Calculated properties

At the DFT-r2SCAN level, tetragonal titanium palladium antimonide (Ti2PdSb3) in P-4m2 shows a ρ_calc of 7.720 g cm⁻³, an avg. NN distance r_NN of 2.824 Å, a lattice parameter a of 3.847 Å, a c lattice constant of 8.249 Å and a ⟨d⟩ from the Ti site to its 9 NNs of 2.898 Å. According to DFT-r2SCAN, AuAlSTe in I212121 has a CBM effective mass of 0.13 m_e. According to WC, rhombohedral Zr2AgGa3 intermetallic in R-3m (remark: doubtful: it includes the strain energy of another functional's geometry) has a formation energy from the elements of -0.46 eV atom⁻¹. According to r2SCAN+rVV10+SOC, monoclinic HfTa2W8 intermetallic in C2/m has a DOS near E_F (about ±0.4 eV) of 0.499 states/eV per atom. According to SOGGA, CsGdS2 in P63/mmc has a formation energy from the elements of -1.85 eV atom⁻¹. According to DFT (LDA), PtAu4Zn4 in I4/mmm has a DOS near E_F (about ±0.2 eV) of 0.340 states/eV per atom. According to PET-OMat-S (machine-learned potential), SrAg2AlSe4 in I222 has a lowest zone-center optical phonon frequency (negative if imaginary) of 44.42 cm⁻¹. According to DFT (LDA), trigonal Mg1 Se1 Te5 Zn5 in P3m1 has a directionally averaged hole effective mass (harmonic mean) of 0.228 m_e.